Calculated properties

When CaLaIr2Ga in Imm2 is calculated with DFT-r2SCAN, the Im ε_inter at ħω = 0.5 eV is 26, the Im ε_inter at ħω = 0.75 eV is 37, the Im ε_inter at ħω = 1 eV is 30, the Im ε_inter at ħω = 1.25 eV is 27, the Im ε_inter at ħω = 1.5 eV is 24 and the Im ε_inter at ħω = 2 eV is 14.
When IrRh4Sc5 in P4/mmm is calculated with DFT-r2SCAN, the Im ε_inter at ħω = 3 eV is 6.0 and the Im ε_inter at ħω = 5 eV is 15.
When Au6GaY in C2/m is calculated with DFT-r2SCAN, the Im ε_inter at ħω = 0.5 eV is 55, the Im ε_inter at ħω = 0.75 eV is 58, the Im ε_inter at ħω = 1 eV is 54, the Im ε_inter at ħω = 1.25 eV is 48, the Im ε_inter at ħω = 1.5 eV is 34 and the Im ε_inter at ħω = 2 eV is 18.
We ran DFT-r2SCAN on HfMoAl in Amm2 and found that its Im ε_inter at ħω = 0.5 eV is 98, its Im ε_inter at ħω = 0.75 eV is 60, its Im ε_inter at ħω = 1 eV is 44, its Im ε_inter at ħω = 1.25 eV is 37, its Im ε_inter at ħω = 1.5 eV is 31 and its Im ε_inter at ħω = 2 eV is 27.
We ran DFT-r2SCAN on SrBi(BO3)2 in C2/c and found that its Im ε_inter at ħω = 3 eV is 1.4 and its Im ε_inter at ħω = 5 eV is 0.91.
We ran DFT-r2SCAN on PdAg2Au8 in C2/m and found that its Im ε_inter at ħω = 0.5 eV is 54, its Im ε_inter at ħω = 0.75 eV is 13, its Im ε_inter at ħω = 1 eV is 6.4, its Im ε_inter at ħω = 1.25 eV is 5.1, its Im ε_inter at ħω = 1.5 eV is 6.2 and its Im ε_inter at ħω = 2 eV is 8.2.
When In6Sn5Sr in Immm is calculated with DFT-r2SCAN, the Im ε_inter at ħω = 3 eV is 9.4 and the Im ε_inter at ħω = 5 eV is 1.8.
When Hf in P6_3/mmc is calculated with DFT-r2SCAN, the Im ε_inter at ħω = 0.5 eV is 49, the Im ε_inter at ħω = 0.75 eV is 46, the Im ε_inter at ħω = 1 eV is 39, the Im ε_inter at ħω = 1.25 eV is 35, the Im ε_inter at ħω = 1.5 eV is 24 and the Im ε_inter at ħω = 2 eV is 14.
We ran DFT-r2SCAN on YRuB4 in Pbam and found that its Im ε_inter at ħω = 0.5 eV is 33, its Im ε_inter at ħω = 0.75 eV is 22, its Im ε_inter at ħω = 1 eV is 19, its Im ε_inter at ħω = 1.25 eV is 17, its Im ε_inter at ħω = 1.5 eV is 13 and its Im ε_inter at ħω = 2 eV is 14.
When Ge7Re3 in Cmcm is calculated with DFT-r2SCAN, the Im ε_inter at ħω = 0.5 eV is 4.1, the Im ε_inter at ħω = 0.75 eV is 4.3, the Im ε_inter at ħω = 1 eV is 4.8, the Im ε_inter at ħω = 1.25 eV is 8.1, the Im ε_inter at ħω = 1.5 eV is 11 and the Im ε_inter at ħω = 2 eV is 15.
We ran DFT-r2SCAN on CuIrPdZr in Pmmm and found that its Im ε_inter at ħω = 3 eV is 28 and its Im ε_inter at ħω = 5 eV is 9.3.
We ran DFT-r2SCAN on In2SnSr2 in C2/m and found that its Im ε_inter at ħω = 0.5 eV is 16, its Im ε_inter at ħω = 0.75 eV is 19, its Im ε_inter at ħω = 1 eV is 17, its Im ε_inter at ħω = 1.25 eV is 20, its Im ε_inter at ħω = 1.5 eV is 20 and its Im ε_inter at ħω = 2 eV is 19.